First-principles data

Formula; Symmetry; Case; Theory; Remark; Result
tetragonal Au₂GdSi₂; P4/nmm, #129; -; PBEsol; -; "crystallographic density Dx 10.95 g cm⁻³; nearest-neighbor distance averaged over all atoms 2.614 angstrom; lattice parameter a 4.289 angstrom; c 10.02 angstrom; mean Gd-site bond distance (CN = 18) 3.338 angstrom"
cubic IrSi₂; Fm3̄m, #225; -; WC; -; "density of states within about 0.2 eV of the Fermi energy 0.326 states/eV per atom; average Fermi velocity 8.200 10⁵ m/s; shear modulus (VRH average) 24.07 GPa; Young's modulus (Voigt–Reuss–Hill average) 69.30 GPa; elastic stiffness constant C11 208.9 GPa; elastic stiffness constant C12 181.7 GPa"
tetragonal Al₂Rh₃Mo; P4/mmm, #123; +0.75% strain applied along the [001] axis; PBEsol; doubtful: the average over energy may be far from the value at the Fermi level itself, and can even change the other way; density of states within about 0.2 eV of the Fermi energy 0.405 states/eV per atom
orthorhombic TiSe₅; Cmcm, #63; -; r2SCAN+D3(BJ); -; "refractive index n (λ = 589 nm) 2.537; refractive index n (λ = 193 nm) 1.080; 193 nm extinction coefficient 1.480"
tetragonal MgSi₂; P4₂/mnm, #136; -; r2SCAN+rVV10; -; "crystallographic density Dx 1.838 g cm⁻³; nearest-neighbor distance averaged over all atoms 2.286 angstrom; lattice parameter a 5.162 angstrom; c 5.459 angstrom; average Si-site bond length (first coordination sphere) 2.139 angstrom"
orthorhombic SnZrPb₂O₆; Pmm2, #25; under biaxial strain of -1% in the (001) plane; evGW@r2SCAN; -; calculated smallest valence-to-conduction band gap at the same k-point 4.076 eV
rhombohedral In₂Ta₃Se₆; R32, #155; -; PBEsol; -; density of states within about 0.4 eV of the Fermi energy 0.329 states/eV per atom
tetragonal BiTi₂Nb₂Sb; I4mm, #107; -; LDA; -; density of states within about 0.2 eV of the Fermi energy 0.779 states/eV per atom